| Crystal | Case | Method | Remark | Calculated VBM-referenced mean energy of the in-gap impurity band (IB) [eV] | Calculated lower edge of the impurity band (IB) in the bandgap relative to EV [eV] | Calculated in-gap impurity band maximum above the valence band edge [eV] | Occupancy of the in-gap impurity band [%] | Fraction of the in-gap impurity band localized on Se [%] | Contribution of the atoms neighboring Se to the in-gap impurity band [%] |
|---|---|---|---|---|---|---|---|---|---|
| 4H-SiC (P63mc) with a substitutional Se concentration of 3.0×10²¹/cm³ (6.25% of C lattice sites) | dopants: neutral and periodic, site: hexagonal, neighbors: 4 Si, lattice: undoped r2SCAN, site symmetry: 3m, SOC: off | LAK on r2SCAN geometries | not checked against measurements; the structure may be peculiar to so small a cell; another form is close in energy, and other methods may prefer it | 1.02 | 0.00 | 1.58 | 100 | 10 | 37 |